Calculated properties

| compound | space group | case | theory | remark | result |
|---|---|---|---|---|---|
| clean Cu(111) surface | - | N atom (bonded to 2 H, and to 2 Cu of the surface) of intact adsorbed NH2, coverage 1.14 per nm² | r2SCAN+rVV10 | - | bond length N-H 1.02 Å; bond length N-Cu (to the surface) 1.96 Å; height above the adsorbate-free surface's top heavy atom 1.6 Å |
| neutral Br atom interacting with a neutral Pt atom in vacuum | - | lowest electronic state found, classical scattering by the repulsive part of the potential, by centre-of-mass energy | scalar-relativistic Hartree-Fock | not checked against measurements | momentum-transfer cross section (at 100 eV) 4.91 Å²; momentum-transfer cross section (at 300 eV) 3.23 Å²; momentum-transfer cross section (at 1000 eV) 1.85 Å²; momentum-transfer cross section (at 3000 eV) 1.02 Å² |
| N(CH3)2 adsorbed on Mo(110) | - | - | RPBE//rev-vdW-DF2 | the same calculation in rev-vdW-DF2 missed its lab check | formation energy (against CH4(g), NH3(g) and H2(g)) 1.81 eV |
| Si(111), with one H on each top Si atom | - | etch step (*Si)GeH(OH)2 + HCl(g) → *SiH + GeHCl(OH)2(g) (HCl breaking the last Ge-Si back bond), 1.15 nm² cell | r2SCAN+rVV10 | - | Ge-Cl distance at the transition state (a bond that the reaction forms) 2.77 Å; Si-H distance at the transition state (a bond that the reaction forms) 1.75 Å; Cl-H distance at the transition state (a bond that the reaction breaks) 1.84 Å; Ge-Si distance at the transition state (a bond that the reaction breaks) 2.75 Å; lower bound on the transition state's imaginary frequency 644 cm-1 |
| bare amorphous InGaZnO₄ substrate | - | O atom (bonded to C) of intact adsorbed CoCp(CO)2, coverage 0.86 per nm² | r2SCAN on r2SCAN+rVV10 geometries | one small patch, and a learned potential made the glass; a bond of the surface opens | Bader charge of O (ground state) -1.14 e; Bader charge of O (with the core hole, counting its charge) -0.68 e; adsorbate's gain of Bader electrons with the core hole (which overstates the charge transfer) 0.25 |
| gas-phase dissociative ionization e⁻ + Si(iBu)F2 → Si(iBu)F⁺ + F + 2 e⁻ | - | - | PBE0-D3(BJ)//ωB97X-D3(BJ) | not checked against measurements | thermochemical threshold energy at 0 K 13.16 eV |
| TiSi₂ | Fddd | vacancy-mediated migration of indium, on Si's site, paired with a vacancy of Si, axes a < b < c | optB86b-vdW on r2SCAN geometries | not checked against measurements | solute-vacancy binding energy (positive if they attract) 0.43 eV |
| reaction 1/2 Co2(CO)8(g) + Si2H6(g) → CoSi2(s) + 4 CO(g) + 3 H2(g) | - | - | optB88-vdW//rev-vdW-DF2 | this method missed its lab check, putting depositions too far uphill | electronic reaction energy 1.53 eV; reaction free energy with each gas at 1 bar (200 °C) -2.10 eV; reaction free energy with each gas at 1 bar (300 °C) -2.78 eV; reaction free energy with each gas at 1 bar (400 °C) -3.46 eV |
| ScAl₃ | - | open step edge parallel to [112̄] between (111) terraces, L12 structure, unreconstructed, one layer high | RPBE on rescaled PBEsol geometries | the same calculation in r2SCAN+rVV10 missed its lab check | ratio of step energies (this one's per length to that of the A step (close-packed, with a square microfacet)) 1.62 |
| gaseous Si(CF3)Cl3 | - | name: trichloro(trifluoromethyl)silane | binary-encounter-Bethe (BEB) theory on Hartree-Fock orbitals with an ωB97M-V threshold | not checked against measurements | total electron-impact ionization cross section at 15 eV 0.665 Å²; total electron-impact ionization cross section at 20 eV 3.29 Å²; total electron-impact ionization cross section at 30 eV 8.06 Å²; total electron-impact ionization cross section at 50 eV 12.7 Å²; total electron-impact ionization cross section at 70 eV 14.2 Å²; total electron-impact ionization cross section at 100 eV 14.3 Å² |
| Al₂O₃ on In₀.₅Ga₀.₅As(001) (As-term.) | - | As atom (bonded to 2 Al at 2.47 to 2.51 Å, 1 In at 2.66 Å and 1 Ga at 2.70 Å; 0.6 Å into the In0.5Ga0.5As from the interface) in a stack | hybrid DFT (HSE06) | one small model of the interface; the alloy is an ordered stand-in | intrinsic-atomic-orbital (IAO) charge of As (ground state) -0.33 e |
| substrate-free cubic CeO₂ film (Fm-3m fluorite phase, (110) orientation, 8 cation layers) | - | with 6 H2O taken up on each face per 42 Å² cell | PBEsol on r2SCAN+rVV10 geometries | not checked against measurements; some molecules are loosely bound and turn easily; sensitive to the arrangement of H | magnitude of the difference between its faces' vacuum levels 0.00 eV |
| Ca-Nb co-doped wurtzite GaN with 4.17% Ca and 2.08% Nb on the cation sites | - | stress-free, one quasi-random Ga45Ca2NbN48 cell | DFT (LDA) | not checked against measurements | lattice constant a 3.183 Å; lattice constant c 5.166 Å |
| bare RuAl(110) | - | C atom (in CH3AlCl; bonded to 3 H and Al) of reacted AlMeCl2 (split into CH3AlCl (on Ru) and Cl (on Al and Ru)), coverage 1.00 per nm² | RPBE ΔSCF on r2SCAN+rVV10 geometries | not checked against measurements; other products may be lower | core-level C 1s binding-energy shift (relative to C bonded to 3 H and Al in gaseous AlMeCl2, after adding the adsorbate-free surface's work function) -2.57 eV |
| OH-terminated amorphous SiO₂ (4.1 OH nm⁻²) | - | surface O atom (bonded to Si, and to Si of the adsorbate; 0.3 Å below the adsorbate-free surface's top heavy atom; one of 2 alike) beside the adsorbed product of the step O-H* + O-SiMe2(NMe2)* → (O)2SiMe2* + HNMe2 (earlier: SiMe2(NMe2)2 binds at O-H and loses NMe2 as HNMe2), coverage 0.69 per nm² | r2SCAN on r2SCAN+rVV10 geometries | one small patch, and a learned potential made the glass; the surface is metastable, as it has a lower form; the product may have lower forms | Bader charge of O (ground state) -1.62 e; Bader charge of O (with the core hole, counting its charge) -0.90 e; range of the initial-state O 1s shifts over the like atoms (highest less lowest) 0.25 eV |
| gaseous SiBr3 | - | - | PBE0-D3(BJ) | - | dipole moment 0.37 D; HOMO energy -6.87 eV; calculated HOMO-LUMO gap 3.21 eV; zero-point energy 9.7 kJ/mol; standard entropy at 298 K 354 J/(mol K); harmonic wavenumber of the strongest infrared band 467 cm-1 |
| a-SiO₂ between two TiN(001) contacts (1.7 extra O/nm²) | - | Si atom (bonded to 2 O at 1.63 to 1.73 Å, 1 C at 1.74 Å and 1 N at 1.83 Å; bonded to the added C; 1.9 Å into the amorphous SiO2 from the electrode's outer plane) at C on O's site (2.7 Å into the amorphous SiO2 from the electrode's outer plane) in a stack | r2SCAN ΔSCF | atoms' shifts narrowly missed their lab check; one small model of the interface; atoms move off their sites; the frozen core made Si's shifts 12% too large in test molecules | core-level Si 2p binding-energy shift (relative to the same atom without the defect) -1.41 eV |
| Al | Fm-3m | Ta-O pair (Ta on Al's site and interstitial O), 108-site supercell, 2.16 Å apart, sharing 3 host neighbours, O beside 3 Al | DFT (r2SCAN) | - | change in the relaxation volume on pairing 2.4 Å³; largest displacement of a host atom 0.17 Å; Bader charge of Ta -0.61 e; shortest Ta-Al distance 2.73 Å; displacement of Ta off the lattice site 0.16 Å; Bader charge of O -1.76 e |
| the gas-phase dissociation WH2Cl3⁺ → WH2Cl2⁺ + Cl | - | - | ωB97M-V//ωB97X-D3(BJ) | not checked against measurements | dissociation energy at 0 K 3.39 eV |
| a shorted capacitor of tetragonal (P4mm) KNbO3 (001) between LaO-ended LaNiO3(001) electrodes | - | 17 cation planes thick, ending in NbO2, cubic perovskite LaNiO3 strained to fit the film, abrupt single-domain model | r2SCAN+rVV10 | not checked against measurements | lower principal strain of the electrode to fit the film (positive if tensile) 4.6 %; higher principal strain of the electrode to fit the film (positive if tensile) 4.6 % |
| neutral Ca atom interacting with a neutral Cs atom in vacuum | - | lowest electronic state found, relative to the separate atoms | scalar-relativistic ωB97M-V | not checked against measurements | interaction energy (0.6 Å apart) 1060.0 eV; interaction energy (0.7 Å apart) 640.3 eV; interaction energy (0.8 Å apart) 415.1 eV; interaction energy (0.9 Å apart) 282.8 eV; interaction energy (1 Å apart) 197.1 eV; interaction energy (1.1 Å apart) 136.9 eV |
| SiMe3(NHSiMe3) adsorbed on TiN(111), with a full layer of O in the places of the next N | - | coverage 0.68 per nm², intact | vdW-DF2 | an idealized termination; a bond of the surface opens | shortest bond from adsorbate N to surface Ti 2.21 Å |
| non-crystalline In-Zn oxide of metal composition In:Zn = 1:2 | - | Zn atom (bonded to 4 O; 2.57 Å from the defect) at interstitial H (charge +1; as a hydroxyl; nearest metals Zn at 2.5 Å, Zn at 2.6 Å, In at 2.6 Å, In at 2.6 Å and Zn at 2.8 Å) | LAK on r2SCAN geometries | such values missed their lab check; a learned potential made the glass | quadrupole coupling C_Q of ⁶⁷Zn 26.0 MHz |
| gaseous Pd(allyl)(NH2) | - | name: (allyl)(amido)palladium | B2GP-PLYP-D3(BJ)//ωB97X-D3(BJ) | not checked against measurements | vertical ionization energy 8.04 eV; adiabatic ionization energy 7.50 eV; vertical electron affinity 0.04 eV; adiabatic electron affinity 0.46 eV; anion vertical detachment energy 0.86 eV |